{"formula": "AlGaO3", "sg": "R-3", "case": "(11-20) surface plane, 4.9 Å film", "xc": "PBE", "electron affinity [eV]": 4.73}
{"formula": "Fe6Mn", "sg": "C2/m", "case": "(001) surface plane, 5.6 Å film", "xc": "PBE", "mean distance to the nearest neighbour [Å]": 2.470, "distance between the film's outermost nuclei [Å]": 4.912, "shortest distance between two atoms [Å]": 2.470}
{"formula": "LiF", "sg": "Fm-3m", "case": "(001) surface, 13.7 Å film", "xc": "HSE06+D3(BJ)", "calculated smallest direct gap [eV]": 8.573, "experimental value": "bulk LiF (Fm-3m): band gap 14.2 eV (single crystal, direct)"}
{"formula": "Th2N2Se", "sg": "I4/mmm", "case": "neutral thorium vacancy (V_Th), 25-atom cell", "xc": "r2SCAN", "mean outward shift of the defect site's first shell of neighbours [Å]": 0.097, "largest shift of a host atom [Å]": 0.182}